r²SCAN+rVV10 gives Tl₃AsSe₃ (space group #160) a one-dimensional rms displacement of Tl atoms at 0 K of 0.049 Å, a one-dimensional rms displacement of As atoms at 0 K of 0.047 Å and a one-dimensional rms displacement of Se atoms at 0 K of 0.054 Å.
r²SCAN gives KH₃PO₃F (space group #14) a one-dimensional rms displacement of K atoms at 0 K of 0.066 Å, a one-dimensional rms displacement of H atoms at 0 K of 0.133 Å, a one-dimensional rms displacement of P atoms at 0 K of 0.057 Å, a one-dimensional rms displacement of O atoms at 0 K of 0.075 Å and a one-dimensional rms displacement of F atoms at 0 K of 0.088 Å.
r²SCAN gives PdS₂O₇ (space group #14) a one-dimensional rms displacement of Pd atoms at 0 K of 0.039 Å, a one-dimensional rms displacement of S atoms at 0 K of 0.043 Å and a one-dimensional rms displacement of O atoms at 0 K of 0.064 Å.
r²SCAN+rVV10 gives SnZnAg₂Te₃S (space group #8) a one-dimensional rms displacement of Ag atoms at 0 K of 0.056 Å, a one-dimensional rms displacement of Zn atoms at 0 K of 0.053 Å, a one-dimensional rms displacement of Sn atoms at 0 K of 0.041 Å, a one-dimensional rms displacement of Te atoms at 0 K of 0.043 Å and a one-dimensional rms displacement of S atoms at 0 K of 0.055 Å.
r²SCAN+rVV10 gives barium bismuth indium selenide (Ba₂BiInSe₅) (space group #36) a one-dimensional rms displacement of Ba atoms at 0 K of 0.041 Å, a one-dimensional rms displacement of Bi atoms at 0 K of 0.037 Å, a one-dimensional rms displacement of In atoms at 0 K of 0.042 Å and a one-dimensional rms displacement of Se atoms at 0 K of 0.046 Å.
r²SCAN gives sodium bismuth copper fluoride (NaBiCu₂F₈) (space group #97) a one-dimensional rms displacement of Na atoms at 0 K of 0.067 Å, a one-dimensional rms displacement of Bi atoms at 0 K of 0.032 Å, a one-dimensional rms displacement of Cu atoms at 0 K of 0.045 Å and a one-dimensional rms displacement of F atoms at 0 K of 0.067 Å.
r²SCAN+rVV10 gives Zn₅Te₄S (space group #44) a one-dimensional rms displacement of Zn atoms at 0 K of 0.049 Å, a one-dimensional rms displacement of Te atoms at 0 K of 0.039 Å and a one-dimensional rms displacement of S atoms at 0 K of 0.051 Å.
r²SCAN+U gives CrSrAsO₆ (space group #149) a one-dimensional rms displacement of Sr atoms at 0 K of 0.043 Å, a one-dimensional rms displacement of Cr atoms at 0 K of 0.038 Å, a one-dimensional rms displacement of As atoms at 0 K of 0.036 Å and a one-dimensional rms displacement of O atoms at 0 K of 0.056 Å.
r²SCAN predicts that titanium niobium carbide (Ti₃NbC₄) (space group #65) has a one-dimensional rms displacement of Ti atoms at 0 K of 0.036 Å, a one-dimensional rms displacement of Nb atoms at 0 K of 0.030 Å and a one-dimensional rms displacement of C atoms at 0 K of 0.050 Å.
r²SCAN+rVV10 predicts that calcium indium aluminum selenide (Ca₂InAlSe₅) (space group #36) has a one-dimensional rms displacement of Ca atoms at 0 K of 0.059 Å, a one-dimensional rms displacement of In atoms at 0 K of 0.042 Å, a one-dimensional rms displacement of Al atoms at 0 K of 0.052 Å and a one-dimensional rms displacement of Se atoms at 0 K of 0.045 Å.
r²SCAN+rVV10 predicts that magnesium zinc telluride (MgZnTe₂) (space group #8) has a one-dimensional rms displacement of Mg atoms at 0 K of 0.063 Å, a one-dimensional rms displacement of Zn atoms at 0 K of 0.052 Å and a one-dimensional rms displacement of Te atoms at 0 K of 0.042 Å.
r²SCAN+rVV10 predicts that Ba2LaAlS5 (space group Cmc21) has a one-dimensional rms displacement of Ba atoms at 0 K of 0.040 Å, a one-dimensional rms displacement of La atoms at 0 K of 0.037 Å, a one-dimensional rms displacement of Al atoms at 0 K of 0.054 Å and a one-dimensional rms displacement of S atoms at 0 K of 0.055 Å.